elementary step N<sub>2</sub>H<sub>4</sub>* → NH<sub>2</sub>NH* + H* on PF<sub>3</sub>-covered Ir(111) with 2.9 preadsorbed PF<sub>3</sub> per nm², simulation cell of 1.03 nm² in the surface plane / rev-vdW-DF2 (remark: this method missed its lab check on clean surfaces' barriers) / forward activation barrier from the adsorbed reactant: 0.79 eV / reverse reaction barrier with respect to separately adsorbed products: 0.99 eV / transition-state destabilisation relative to the clean surface, both energies referenced to the gas (positive = less stable): 0.03 eV
the reaction Ru(acac)2(CO)2* → Ru(acac)2(CO)* + CO* on Al-terminated RuAl(100) precovered with 1.9 CH3CH(CH2)CH3 per nm², 1.61 nm² cell, acac: acetylacetonate / RPBE//rev-vdW-DF2 / forward activation barrier from the adsorbed reactant: 1.40 eV / E<sub>TS</sub> relative to the gas-phase reactant: 0.44 eV
reaction CoCp(CO)2* → CoCp(CO)* + CO* on Si-terminated CoSi2(111) precovered with 16.1 Si per nm², simulation cell of 1.49 nm² in the surface plane / rev-vdW-DF2 (remark: this method missed its lab check on clean surfaces' barriers) / forward activation barrier from the adsorbed reactant: 0.86 eV / E<sub>TS</sub> relative to the gas-phase reactant: 0.00 eV / transition-state destabilisation relative to the clean surface, both energies referenced to the gas (positive = less stable): 0.47 eV
reaction Ru(Me-amd)2(CO)2* → Ru(Me-amd)(CO)2* + Me-amd* on Ru(0001) precovered with 4.4 C2H5 per nm², 1.59 nm² cell, Me-amd: N,N'-dimethylacetamidinate / RPBE//rev-vdW-DF2 (remark: the layer rearranges into a higher form than its reference, and a lower one may exist; the search may have missed a lower arrangement of the layer; DFT didn't follow the whole path; the reactant is unbound in this method, so this means little) / forward activation barrier from the adsorbed reactant: 0.42 eV
reaction Hf(CH3OH)(MeCp)2N* → Hf(MeCp)2N* + CH3OH* on Hf/N-terminated HfN(100) / optB88-vdW//rev-vdW-DF2 (remark: the same calculation in rev-vdW-DF2 missed its lab check) / forward activation barrier from the adsorbed reactant: 0.07 eV
the reaction AlClI2* → AlClI* + I* on Al/Cu-terminated θ-CuAl2(101) / r2SCAN+rVV10//rev-vdW-DF2 (remark: the same calculation in rev-vdW-DF2 missed its lab check) / forward activation barrier from the adsorbed reactant: 0.00 eV / E<sub>TS</sub> relative to the gas-phase reactant: -2.10 eV
ring-opening step cyclo[CCCHCH(O)CH]* -> CHCCCHCHO* on the Rh(100) surface / r2SCAN+rVV10//rev-vdW-DF2 (remark: the same calculation in rev-vdW-DF2 missed its lab check) / forward activation barrier from the adsorbed reactant: 1.24 eV
the reaction Mo(CO)6* → Mo(CO)5* + CO* on Si-terminated tetragonal MoSi2(112) precovered with 3.6 N(CH3)2 per nm², 1.65 nm² cell / rev-vdW-DF2 (remark: this method missed its lab check on clean surfaces' barriers) / forward activation barrier from the adsorbed reactant: 1.59 eV / E<sub>TS</sub> relative to the gas-phase reactant: 1.19 eV